First-principles data

Crystal & Space group & System & Method & Remark & Result \\
\hline
1T-TaTe2 & P-3m1 & sheet, 1 layer & r2SCAN+D3(BJ) & - & density of electronic states g(E) within roughly 0.2 eV on either side of the Fermi level 0.683 states/eV per atom \\
(101) Rh$_4$IrNb$_5$ surface & #123 & 5.6 Å thin film & HISS & - & density of electronic states g(E) within roughly 0.2 eV on either side of the Fermi level 0.550 states/eV per atom \\
Al$_5$Cu & - & (110)-oriented film, thickness ≈ 9 Å, indexed as {111} in the underlying cubic cell, Ga substituted for the outermost Al & LDA & - & density of electronic states g(E) within roughly 0.2 eV on either side of the Fermi level 0.383 states/eV per atom \\
(001) NiHoGe$_2$ surface & #63 & 4.1 Å thin film & PBEsol & - & density of electronic states g(E) within roughly 0.2 eV on either side of the Fermi level 1.652 states/eV per atom; spin polarization P close to the Fermi level -43.93 %; highest spin magnetic moment among all atomic sites 3.575 Bohr magnetons \\
Rh$_8$Ti & - & (110)-oriented film, thickness ≈ 11 Å, indexed as {100} in the underlying cubic cell, Ru substituted for the outermost Rh & N12 & - & density of electronic states g(E) within roughly 0.2 eV on either side of the Fermi level 1.432 states/eV per atom \\
Au & Fm-3m & (0001) surface, 9.8 Å film & r²SCAN & - & density of electronic states g(E) within roughly 0.2 eV on either side of the Fermi level 0.292 states/eV per atom \\
RhPd5 & Cmmm & (010) surface, 11.6 Å film & SG4 & - & density of electronic states g(E) within roughly 0.2 eV on either side of the Fermi level 2.099 states/eV per atom \\
FeNb$_2$ & #139 & - & vdW-DF-C09 & - & density of electronic states g(E) within roughly 0.2 eV on either side of the Fermi level 0.894 states/eV per atom; ⟨v$_F$⟩ 3.546 10⁵ m/s; spin polarization P close to the Fermi level 36.93 %; highest spin magnetic moment among all atomic sites 1.236 Bohr magnetons \\
(100) Mo$_8$V$_3$ surface & #12 & 14.1 Å thin film & HSE06 & - & density of electronic states g(E) within roughly 0.2 eV on either side of the Fermi level 0.554 states/eV per atom \\
(10$\bar{1}$0) Ga$_3$ZnY$_3$Ge$_2$ surface & #189 & 18.3 Å thin film & r2SCAN+SOC & - & density of electronic states g(E) within roughly 0.2 eV on either side of the Fermi level 0.333 states/eV per atom \\
(010) Pt$_2$Y$_7$Se$_2$ surface & #44 & 15.1 Å thin film & HSE12 & - & density of electronic states g(E) within roughly 0.2 eV on either side of the Fermi level 0.609 states/eV per atom \\
(110) HgSb$_2$ surface & #141 & 10.3 Å thin film & r²SCAN & doubtful & density of electronic states g(E) within roughly 0.2 eV on either side of the Fermi level 0.374 states/eV per atom \\
(110) AlFe$_2$ surface & #141 & 5.0 Å thin film & r2SCAN+rVV10 & - & density of electronic states g(E) within roughly 0.2 eV on either side of the Fermi level 0.520 states/eV per atom; spin polarization P close to the Fermi level -42.41 %; highest spin magnetic moment among all atomic sites 2.965 Bohr magnetons \\
MnPdNiGa & I-4m2 & (100) surface, 9.5 Å film & PBEsol & - & density of electronic states g(E) within roughly 0.2 eV on either side of the Fermi level 0.545 states/eV per atom; spin polarization P close to the Fermi level -21.35 %; highest spin magnetic moment among all atomic sites 4.035 Bohr magnetons \\
(001) W$_2$Ca$_2$N$_5$ surface & #12 & 5.7 Å thin film & r2SCAN+D3(BJ) & - & density of electronic states g(E) within roughly 0.2 eV on either side of the Fermi level 0.312 states/eV per atom \\
(100) In$_3$ZnBa surface & #107 & 9.4 Å thin film & HSE06 & - & density of electronic states g(E) within roughly 0.2 eV on either side of the Fermi level 0.501 states/eV per atom \\